Simulation summary

* (112̄0)-oriented MgSc₂MnO₆ surface [No. 148], 5.3 Å film: GGA-PBEsol surface energy γ 1.3 J m-2
* NiB [Pnma], (110) surface, 7.8 Å film: PET-OMat-S (machine-learned potential) surface energy γ 1.9 J m-2
* (010)-oriented Mg₂Zn₂Se₃Te surface [No. 8], 6.3 Å film: MS1 (remark: doubtful: it includes the strain energy of another functional's geometry) surface energy γ 0.4 J m-2
* (001)-oriented Ta₂Mo₃ surface [No. 123], 8.0 Å film: r²SCAN surface energy γ 3.9 J m-2
* (112̄0)-oriented RbLiSnCl₆ surface [No. 149], 9.7 Å film: HSE surface energy γ 0.2 J m-2
* (110)-oriented CoNi₃Cu₂ surface [No. 99], 3.5 Å film: r2SCAN+rVV10 (remark: doubtful: it includes the strain energy of another functional's geometry) surface energy γ 2.5 J m-2
* (001)-oriented CaNiIn₂ surface [No. 63], 7.5 Å film: AM05 (remark: doubtful: it includes the strain energy of another functional's geometry) surface energy γ 1.2 J m-2
* ScPd2In2 [P-3m1], (0001) surface, 10.9 Å film: r²SCAN surface energy γ 1.0 J m-2
* (100)-oriented UIr₂Ge₂ surface [No. 129], 6.2 Å film: HSE (remark: not the ground state; doubtful: it includes the strain energy of another functional's geometry) surface energy γ 1.8 J m-2
* (112̄0)-oriented YFeGe₂ surface [No. 166], 4.0 Å film: HSE (remark: not the ground state; doubtful: it includes the strain energy of another functional's geometry) surface energy γ 0.9 J m-2
* Li3CeBi2 [P-3m1], (10-10) surface, 12.1 Å film: HSE (remark: doubtful: it includes the strain energy of another functional's geometry) surface energy γ 0.9 J m-2
* Rb5H3Cl2 [C2/m], (010) surface, 4.3 Å film: HSE (remark: doubtful: the cells may differ in a second way, such as a distortion that only some of them made, so their differences needn't come from the stated change) surface energy γ 0.1 J m-2